Calculated properties

Within r2SCAN+rVV10, PtTe$_{4}$ (No. 10) is found to have an enthalpy of formation of -0.2 eV atom⁻¹.
Within r2SCAN+U, TiMn$_{2}$NiO$_{6}$ (No. 148) is found to have an enthalpy of formation of -2.2 eV atom⁻¹.
MgNa$_{2}$SiTe$_{4}$ (No. 7) was studied in HSE06, where its enthalpy of formation equals -0.7 eV atom⁻¹.
Within r2SCAN, ZnCo$_{2}$B$_{2}$ (No. 59) is found to have an enthalpy of formation of -0.2 eV atom⁻¹.